Computed values

Formula  Symmetry  Case  Functional  Result
Hf4CN  Cmmm  -  LDA (VWN)  calculated band gap 0.00 eV
LiNbIrGa intermetallic  No. 216  -  PET-MAD-S 1.6+D3(BJ) (machine-learned potential)  bulk modulus 182 GPa
InGaAl2P4  Amm2  +0.5% biaxial strain in the (001) plane  r2SCAN  volume 21.8 Å³ per atom
MgCd3S4  P3m1  +3% uniaxial strain along [0001]  PBEsol  volume 24.4 Å³ per atom